Simulation summary

1. monoclinic Au2AgIn3Sn6 in Cm: GGA-PBEsol mean bond length between the Ag site and its 8 nearest neighbours 2.992 Å